DFT results

Q: What does PBEsol with a finer k-mesh on r²SCAN+rVV10 geometries give for a shorted MIM capacitor with a monoclinic (P21/c) ZrO2(001) dielectric and Ir(110) electrodes (single-domain abrupt model, 8 cation planes, clamped to the polar phase's lattice, twofold axis a along the polar phase's long axis, fcc Ir strained to the film) (remark: the same calculation in HSE06 missed its lab check)?
A: The Schottky barrier for electrons, averaged over the two electrodes is 1.17 eV and the mean Schottky barrier for holes at the two interfaces is 2.46 eV.

Task: estimate the HSE06 (relaxed in HSE06) result for F on O's site in amorphous In2O3 (at an O site originally bonded to In at 2.10 Å, In at 2.18 Å, In at 2.21 Å, In at 2.22 Å, Fermi level at the conduction band minimum, against ½F2 and ½O2) (remark: a learned potential made the glass; not checked against measurements; one site in one model).
Answer: charged-state formation energy (q = +1) -1.53 eV

Task: estimate the r2SCAN meta-GGA result for ZnTe (F-43m) with 6.25% of the Te atoms replaced by As (1.1×10²¹ cm⁻³) (r2SCAN+rVV10-optimized lattice of the undoped material, ordered uncharged dopants) (remark: not checked against measurements).
Answer: ⟨Δa/a⟩ expected on full cell relaxation -0.548 %, dopant-induced linear strain normalized to dopant density -4.93 Å^3 and theoretical ΔEg from dopant-induced strain only 0.084 eV

Q: What does r²SCAN+rVV10 give for the reaction La-O + HBr → La-Br + H-O of one molecule with one La-O bond in La2O3 in non-crystalline form (at one 2.53 Å bond picked for a low transition state, with the attacked La bonded to 6 O, and the leaving O to 4 La at angles of 98°, 106° and 139° to the bond, before the molecule comes) (remark: a learned potential made the glass)?
A: The net charge on the attacked La by Bader partitioning is 2.06 e and the net Bader charge on the departing O is -1.38 e.

Q: What does HISS give for C on Si's site with added H near the interface of nitrided SiO2 on 4H-SiC(11-20) (d = 0.9 Å into 4H-SiC from interface 1) (remark: one site in one model; the passivant doesn't stay bonded at the defect; the same calculation in HSE06 missed its lab check)?
A: The ε(+1/0) − E_VBM, 4H-SiC is 2.41 eV and the ε(0/-1) − E_VBM, 4H-SiC is 2.75 eV.

Task: estimate the HSE06 at r²SCAN's lattice result for the aluminum-boron pair (Al_C–B_C) in C (Fd-3m) (charge +1, nearly C3v symmetry, local vibrational mode: the 2nd highest of 2).
Answer: ν_harm 1379 1/cm

Q: What does harmonic transition-state theory on rev-vdW-DF2 give for the reaction NiCp(NO)* → Ni(cyclo[CCHCHCHCH])(NO)* + H* on Ni/Si-terminated NiSi(111) precovered with 2.6 Si per nm² (in-plane cell area 1.16 nm²) (remark: this method missed its lab check on clean surfaces' barriers; may be too fast, as any rise to the separated fragments isn't counted)?
A: The reactive sticking coefficient at 300 °C (log10) is 0.0.

Task: estimate the harmonic transition-state theory on optB88-vdW//rev-vdW-DF2 result for the reaction Ru(chd)(CO)3* → Ru(CO)3* + chd* on Al-terminated RuAl(100) precovered with 4.3 C2H5 per nm² (1.61 nm² cell, chd: 1,3-cyclohexadiene) (remark: the same calculation in rev-vdW-DF2 missed its lab check on clean surfaces' barriers; any barrier to entering the layer is left out; may be too fast, as any rise to the separated fragments isn't counted).
Answer: log10(sr) at 300 °C, with sr the reactive sticking coefficient without blocking by the layer -4.7

Task: estimate the rev-vdW-DF2 result for the band of the symmetric C-H stretch of CH3 bonded to Si (one mode per cell) at the reacting site after the step SiH3CH3(g) → SiH2CH3* + H* (at the two atoms of one dimer (bare Ge and bare Ge)) on germanium (001) (clean, 2x1 reconstruction) (in-plane cell area of 2.6 nm²) (remark: not checked against measurements; the product may have lower forms).
Answer: surface-normal component of the infrared intensity per cell 0.0 km/mol

Task: estimate the rev-vdW-DF2 with HSE06 band edges result for Pt on Cd's site in Mg3CdTe4 (P-43m) (an ordered alloy, with the pure elements as reservoirs) (remark: not checked against measurements).
Answer: defect formation energy with EF halfway between the VBM and CBM 2.44 eV and preferred defect charge q with the electron chemical potential at mid-gap 0.00 e

Task: estimate the r²SCAN+rVV10 result for the reaction O-AlMeCl* + NH3 → O-AlMe(NH2)* + HCl (co-reactant's ligand exchange; following O-H* + AlMe2Cl → O-AlMeCl* + CH4; the grafted Al is bonded to one O and one OH of the surface) on α-cristobalite SiO2(101) with a single-silanol surface concentration of 4.9 × 10¹⁴ cm⁻² (in-plane supercell area of 1.63 nm²) (remark: not checked against measurements; includes a rearrangement of the surface).
Answer: E_ads before reaction (negative = bound) -1.27 eV

Task: estimate the harmonic transition-state theory on RPBE//rev-vdW-DF2 result for HCOOH* dissociation into HCO* and OH* on F-precovered Mo(321) (10.8 F/nm²) (in-plane cell area 1.11 nm²) (remark: any barrier to entering the layer is left out).
Answer: log10(sr) at 300 °C, with sr the reactive sticking coefficient without blocking by the layer -16.3

Q: What does r²SCAN ΔSCF on r²SCAN+rVV10 geometries give for a C atom (in CH3Cl2Si; bonded to 3 H and Si) of reacted SiMeCl3 (split into CH3Cl2Si (on Si and Ti) and Cl (on Ti)) on bare C54-TiSi2(001) (coverage 0.64 per nm²) (remark: its lab check passed, but had no case like this; the thin slab distorts; the surface is metastable, as it has a lower form; other products may be lower; a charge-transfer final state, so the main line may lie higher)?
A: The C 1s core-level binding energy relative to EF (calibrated against one experimental peak) is 284.80 eV.

Q: What does DFT (PBEsol) give for a single Pb adatom on Rh(100) (remark: the same calculation in r2SCAN+rVV10 missed its lab check on metal adatoms)?
A: The adatom binding energy relative to the free atom (negative = bound) is -5.169 eV.

Q: What does r²SCAN+rVV10 give for Cl adsorbed on clean GaN(10-10), coverage 2.0 nm⁻² (surface area of 0.99 nm² per cell)?
A: The number of broken back bonds per cell is 0.

Task: estimate the r²SCAN ΔSCF on r²SCAN+rVV10 geometries result for a surface Al atom (bonded to 3 N, and to C of the adsorbate; 1.8 Å below the adsorbate-free surface's top heavy atom; one of 2 alike) beside intact adsorbed SiMe3Cl on AlN(0001), with three F for every four top Al atoms (coverage 1.00 per nm²) (remark: its lab check passed, but had no case like this; the slab has an unscreened polarization field; at best metastable, as a reacted form is lower; a bond of the surface opens).
Answer: final-state contribution to the Al 2p3/2 core-level shift relative to the substrate peak 0.11 eV